Computed values

Formula, Space group, Case, Functional, Remark, ΔEf [eV]
Sc2CoGa, "P4/mmm, no. 123", "neutral vacant Sc site (VSc), 32-atom supercell, elemental reference states", MACE-MPA-0 (machine-learned potential), -, 1.98
Ge7Si4C3, "R3m, no. 160", "neutral vacant Si site (VSi) (site 2 of 4), 42-atom supercell, elemental reference states", PET-OMAD-S (machine-learned potential), -, 0.30
HgBr2, P-3m1, "neutral Cu interstitial, 27-atom cell, Br-rich", r2SCAN+D3(BJ), doubtful, 1.03
HfZr2SnSe8, P-3m1, "neutral Sn-on-Hf antisite, 48-atom cell, from the pure elements", r²SCAN, doubtful: it includes the strain energy of another functional's geometry, 3.86
Pb6S2Se3Te, P-3m1, "neutral S interstitial, 36-atom cell, from the pure elements", PET-MAD-S 1.6 (machine-learned potential), -, 1.27
PdAu2Sn2, "C2/c, no. 15", "neutral antisite Sn on the Pd sublattice (SnPd), 30-atom supercell, elemental reference states", PET-OMAD-S (machine-learned potential), -, 1.06
SrCaRu2Ge2, "P4mm, no. 99", "neutral Ru self-interstitial (Ru_i), 24-atom supercell, elemental reference states", PET-MAD-S 1.6 (machine-learned potential), -, 2.87
CdSnGeO5, "C2/c, no. 15", "neutral vacant Sn site (VSn), 32-atom supercell, elemental reference states", r2SCAN+rVV10, -, 12.23
InAl2P3, "P3m1, no. 156", "neutral vacant Al site (VAl) (site 2 of 4), 48-atom supercell, elemental reference states", r²SCAN, -, 5.16
Pd9AuSn2, P4/mmm, "neutral Pd vacancy (site 1 of 4), 24-atom cell, from the pure elements", HSE06, doubtful: it includes the strain energy of another functional's geometry, 1.24
HfTa4VC4, "P2/m, no. 10", "neutral vacant C site (Va_C) (next to 2 Hf, 3 Ta and 1 V), 30-atom supercell, elemental reference states", r²SCAN, -, 2.37
La3Rh2PtSn3, "P31m, no. 157", "neutral antisite Sn on the Rh sublattice (SnRh), 27-atom supercell, elemental reference states", PBEsol, -, 0.84